Calculated properties

Cs2GeF2Cl4 (I4/mmm), at 2 GPa by DFT (r2SCAN) → volume 25.2 Å³/atom
LaAuGa₆ (P4/mmm) by PET-OMAD-S (machine-learned potential) → bulk modulus 73 GPa
C₂Cl₄S₂ (P2₁/c) by r2SCAN+D3(BJ) → shortest distance from S to its first shell of neighbours 1.820 Å, longest distance from S to its first shell of neighbours 1.821 Å
Mo₃SSe₄Te (Cm) by rVV10 → lowest optical phonon at the zone centre (negative if imaginary) 81.28 cm⁻¹
Mg₃ZnSe₄ (P4/mmm) by DFT (PBEsol) (remark: doubtful: the gap is so narrow that the bands may be inverted) → hole mass (harmonic mean over directions) 0.491 m_e
Ga₆N₂P₃As (P3m1) by DFT (r2SCAN) → lowest optical phonon at the zone centre (negative if imaginary) 46.82 cm⁻¹
Cs₂HgGeSe₄ (I4̄2m) by hybrid DFT (HSE06) → volume 33.7 Å³/atom
Cu2GeS2Te (Imm2), +1% uniaxial strain along [010] by DFT (r2SCAN) → energy relative to the unstrained cell 0.661 meV/atom, uniaxial stress, positive in tension 1.012 GPa
Zn2Cd3S3Se2 (R3m) by DFT (PBEsol) → hole mass (harmonic mean over directions) 0.257 m_e, shear modulus (Hill average) 20.01 GPa, Young's modulus (Hill average) 54.09 GPa, elastic constant C11 88.37 GPa, elastic constant C12 43.35 GPa
Cs2MoOF5 (I4mm) by DFT (PBEsol) → bulk modulus 15 GPa
InGaAl2P4 (Cm) by GAM (remark: doubtful: it includes the strain energy of another functional's geometry) → formation energy -0.10 eV/atom
HfAuMg₂ (F4̄3m) by DFT (r2SCAN) → lowest optical phonon at the zone centre (negative if imaginary) 87.11 cm⁻¹
Sr₂PtSe (P4/mmm) by WC+SOC → electron effective mass 0.17 m_e
Tl2HSBr (P4mm) by hybrid DFT (HSE06) → computed band gap 2.00 eV
hafnium monosulfide (HfS) (I4₁md) by vdW-DF3-opt1 (remark: doubtful: the gap is so narrow that the bands may be crossed or inverted) → computed smallest direct gap 0.093 eV
In₂Ga₄Te₃SSe₂ (Cm) by rVV10 → shear modulus (Hill average) 12.79 GPa, Young's modulus (Hill average) 32.64 GPa, highest zone-centre vibration of the computed cell 270.9 cm⁻¹, energy of mixing from InGa2Te2Se and InGa2S2Se in the Cm structure 13.34 meV/atom, Poisson's ratio (Hill average) 0.276, hole mass (harmonic mean over directions) 0.536 m_e
NbTiGeSi₃ (C2), in the HfTiGeSi₃ lattice by optB88-vdW → density of states within about 0.2 eV of the Fermi level 0.302 states/eV per atom
SiGe (P3̄m1), -0.75% equibiaxial strain in (0001) by BEEF-vdW → volume 21.8 Å³/atom
CdInGaSe₂Te₂ (C2), external pressure of 2 GPa by DFT (r2SCAN) → longest distance from Ga to its first shell of neighbours 2.602 Å, change in volume -5.532 %
La2YSnN (P4/mmm) by vdW-DF → formation energy -1.07 eV/atom
Be₂Si₂PAs₃ (C2) by rVV10 → hole mass (harmonic mean over directions) 0.267 m_e
K2GeBr4 (C2/m), +1% biaxial strain in the (001) plane by PET-MAD-S 1.6 (machine-learned potential) → volume 32.2 Å³/atom
Lu₂AgP₂O (C2/m) by hybrid DFT (HSE06) (remark: doubtful: it includes the strain energy of another functional's geometry) → formation energy -1.70 eV/atom
ZrIrZnIn (F4̄3m), uniaxial [110] strain of +2%, laterally clamped by DFT (r2SCAN) (remark: without LO-TO splitting) → highest zone-center phonon 189 cm-1